Computed values

With ωB97M-V//r2SCAN+rVV10, we obtain for the reaction O-H* + Hf(NEtMe)4 → O-Hf(NEtMe)3* + HNEtMe (Hf(NEtMe)4 = tetrakis(ethylmethylamido)hafnium) on amorphous Si2N2O functionalized with NH2 at 1.7/nm², OH at 3.4/nm² and NH at 3.4/nm² (cell footprint 1.18 nm²) (remark: not checked against measurements; its edge-sharing tetrahedra may be unusually reactive; one patch of a glass that a learned potential made; the slab has a lower form) a reaction energy (from the separated reactants to the adsorbed products) of -2.50 eV, a reaction energy (from the separated reactants to the separated products) of -1.60 eV, a reaction energy (from the separated reactants to the separated products, with the surface annealed) of -1.75 eV and a desorption energy of the gaseous product of 0.90 eV.
Calculations on substitutional Al on Ni sites at the (011) twin boundary of MnP-type NiSi (1 solute atom per 0.66 nm²) with r²SCAN (remark: not checked against measurements) yield a Rice-Wang change in the work of separation per solute atom (negative if embrittling) (solute at its most stable site on either fracture surface) of -0.75 eV, a change in the work of separation per area (solute at its most stable site on either fracture surface) of -0.18 J/m² and a free-surface segregation energy from a substitutional site in bulk NiSi (negative if bound) (solute at its most stable site on either fracture surface) of -1.44 eV.
Calculations on an O atom (bonded to 3 In and 1 Zn at 2.08 to 2.35 Å) in amorphous phase of In-Ga-Zn-O with 5:1:6 cation stoichiometry (melt-quench model no. 1, without defects) with LAK on r2SCAN geometries (remark: such values missed their lab check; a learned potential made the glass) yield a quadrupole coupling C_Q of ¹⁷O of 3.17 MHz.
With transition-state theory on r2SCAN+rVV10, we obtain for the reaction O-Mo(NtBu)2(NMe2)* → O-Mo(NtBu)(NMe2)(NH)* + Me2C=CH2 (alkene elimination; following O-H* + Mo(NtBu)2(NMe2)2 → O-Mo(NtBu)2(NMe2)* + HNMe2; the grafted Mo is bonded to one O of the surface) on α-cristobalite SiO2(101) with single silanols (one OH per surface Si) at 4.9 per nm² (cell cross-section 1.63 nm² parallel to the surface) (remark: not checked against measurements; a lower path may exist) a log10 of the rate constant of crossing the barrier in s⁻¹ (from an intermediate, 100 °C) of -13.3, a log10 of the rate constant of crossing the barrier in s⁻¹ (from an intermediate, 200 °C) of -7.5, a log10 of the rate constant of crossing the barrier in s⁻¹ (from an intermediate, 300 °C) of -3.8 and a log10 of the rate constant of crossing the barrier in s⁻¹ (from an intermediate, 400 °C) of -1.1.